DFT results

unsupported 6-cation-layer (111) slab cleaved from ferroelectric o-Hf0.5Zr0.5O2 (Pca21), polar axis c, Hf and Zr in alternate planes, with 1 × (OH⁻ added on the positive face and H⁺ added on the negative face), doped with 1 Ti for Hf per 45 Å² cell, dopants in the outermost cation layer at the polarization's negative face | r2SCAN+rVV10 (remark: not checked against measurements; sensitive to the arrangement of H; the k-mesh can miss a band edge) | ionization energy I at the face with positive polarization charge: 6.58 eV | ionization potential of the negatively polarized surface: 6.06 eV | electron affinity χ of the positively poled surface: 3.57 eV | electron affinity of the negative polar surface: 3.05 eV | calculated E_gap (counting any surface states): 3.01 eV
unsupported orthorhombic TiO2(001) film (α-PbO2 type, Pbcn, 6 cation layers), indexed with a = 4.5 Å, b = 5.5 Å, c = 4.9 Å, (2×1) slab, each surface with 5 adsorbed H2O per 50 Å² | one-shot HSE06 on r2SCAN+rVV10 orbitals and geometries (remark: this method missed its lab check; some molecules are loosely bound and turn easily; sensitive to the arrangement of H; the k-mesh can miss a band edge) | ionization energy from the bulk VBM averaged over both surfaces: 7.34 eV
substrate-free TiO2 film (tetragonal rutile, P42/mnm) with (110) orientation and 6 layers of cations, p(2×1), clean surfaces, 2 substitutional Lu at Ti sites with 1 O vacancy per 38 Å² cell, dopants in the surface cation layer | one-shot HSE06 on r2SCAN+rVV10 orbitals and geometries (remark: not checked against measurements; the k-mesh can miss a band edge; 4f levels left out) | depth of the valence band maximum below the vacuum level of the face near the dopants: 7.74 eV | E_vac − E_VBM at the far surface: 8.28 eV
unsupported 6-cation-layer Hf0.5Zr0.5O2 (-111) slab cleaved from the monoclinic P21/c phase, Hf and Zr in alternate planes, bare, doped with 1 Ta for Hf and 1 N for O per 44 Å² cell, dopants in the middle layers | one-shot HSE06 on r2SCAN+rVV10 orbitals and geometries (remark: not checked against measurements; the k-mesh can miss a band edge) | higher of the two faces' vacuum levels minus the valence band edge energy: 7.57 eV | ionization energy of the surface with the lower vacuum level: 7.41 eV | electron affinity of the surface with the higher vacuum level: 2.66 eV | EA (lower-vacuum-level face): 2.51 eV | calculated E_gap (counting any surface states): 4.91 eV